When the neutral Pd_{Pt} defect (site 5 of 5) in RuPt14Pd (P4/mmm, no. 123) (32-atom supercell, elemental reference states) is calculated with r2SCAN, the formation energy is 0.0 eV.
We ran r2SCAN on the (110) surface of TiPtCuAl (F-43m) (10.8 Å film) and found that its surface energy is 1.8 J/m2.
When ZrAu (P4/mmm, no. 123) is calculated with HSE06 (remark: doubtful: it includes the strain energy of another functional's geometry), the formation energy is -0.5 eV/atom.
When B8As3P5 (Cm, no. 8) is calculated with r2SCAN+D4, the calculated band gap is 1.0 eV.
We ran HSE06 on the (1 0 0) surface plane of KNaEuNbO5 (P4/nmm, no. 129) (5.6 Å thin film) and found that its largest spin moment on one atom is 5.952 μB.
We ran PBEsol on the (100) surface of Fe2NiGa (I4/mmm) (6.9 Å film) and found that its mean distance to the nearest neighbour is 2.419 Å, its distance between the film's outermost nuclei is 5.319 Å and its shortest distance between two atoms is 2.394 Å.
When the Bi_{Sn} defect in α-SnSe (substituted fraction x = 1/16) is calculated with rVV10, the calculated widest gap near the Fermi level is 0.431 eV and the calculated gap between filled and empty levels is 0.000 eV. Measurements on undoped SnSe (Pnma) find a band gap of 0.9 eV (approximate).
We ran r2SCAN on the neutral Vac_{S} defect (site 1 of 3) in Y6BS5 (C2/m, no. 12) (36 atoms per supercell) and found that its density of states within about 0.4 eV of the Fermi level is 0.321 states/eV per atom.
When the (11-20) surface plane of Ba2ZnAl (R3m, no. 160) (4.5 Å thin film) is calculated with r2SCAN+SOC, the surface energy is 0.5 J/m2.
When Cs2RuF2I2Br2 (Fmmm, no. 69) is calculated with HSE06, the volume is 37 Å³/atom.
We ran r2SCAN on the Sb_{Te} defect in chalcopyrite AgInTe2 (substituted fraction x = 1/16) (remark: doubtful: the k-mesh, or the interpolation on it, may be too coarse) and found that its lattice constant a is 6.526 Å and its lattice constant c is 12.80 Å.
We ran PBEsol on the (1 0 0) surface plane of NbGeAs (P4/nmm, no. 129) (5.3 Å thin film) and found that its surface energy is 1.8 J/m2.
We ran PET-OMat-S (machine-learned potential) on the Re_{Co} defect in Co3Si (P63/mmc, no. 194) (substituted fraction x = 1/18) and found that its substitution energy is 0.7 eV.
When the Al_{Zn} defect (next to 4 Se) in HgZn2Se2Te (P3m1, no. 156) (substituted fraction x = 1/8) is calculated with r2SCAN, the lattice constant a is 4.255 Å, the lattice constant c is 10.44 Å, the mean distance from the doped site to its 4 nearest neighbours is 2.476 Å and the change in volume per atom is 1.852 %.
When the (1 1 0) surface plane of Ta4Rh (I4/m, no. 87) (5.0 Å thin film) is calculated with HSE06, the work function is 4.0 eV.
We ran mBEEF on the (0 0 1) surface plane of VW (Imma, no. 74) (17.4 Å thin film) and found that its work function is 4.9 eV.
When the (1 0 0) surface plane of ZrAg2 (I4/mmm, no. 139) (8.8 Å thin film) is calculated with TM, the work function is 4.0 eV.
When the Pd_{Co} defect in TaCo2Al (Fm-3m, no. 225) (substituted fraction x = 1/16) is calculated with r2SCAN, the density of states within about 0.4 eV of the Fermi level is 0.185 states/eV per atom, the spin polarisation near the Fermi level is 90.00 %, the net spin moment of the cell is 17 μB and the largest spin moment on one atom is 1.287 μB.
We ran r2SCAN on the (1 1 0) surface plane of InSn2Se4 (I-42d, no. 122) (10.4 Å thin film) and found that its work function is 5.1 eV.
We ran HSE06 on a (100)-oriented film of CaScSe2 (approximately 8 Å thick, {110} in cubic notation) and found that its calculated band gap is 0.0 eV.
When the Si_{C} defect in Ta3CN2 (P-6m2, no. 187) (12.5% Si doping) is calculated with r2SCAN, the density of states within about 0.4 eV of the Fermi level is 0.408 states/eV per atom.
We ran HSEsol on a (110)-oriented film of La3CuO6 (slab thickness of about 10 Å, indexed in the ordered cell, O atoms nearest the surface replaced with S) and found that its ionization potential is 6.4 eV.
When a (010)-oriented film of ScHf5C6 (~10 Å thick ({110} of the parent cubic lattice), outermost Hf replaced by Ta) is calculated with PBEsol, the mean distance to the nearest neighbour is 2.197 Å, the height between the outermost atoms is 8.092 Å and the distance from a replaced site to the nearest atom of the rest of the film is 2.083 Å.
We ran r2SCAN+rVV10 on the (110) surface of NiMoO4 (Cmcm) (9.4 Å film) (remark: doubtful: the run may have ended in a false, metastable or unconverged electronic or spin state) and found that its calculated band gap is 1.4 eV. As measured, bulk NiMoO4 (C2/m) has a band gap of 2.0 eV.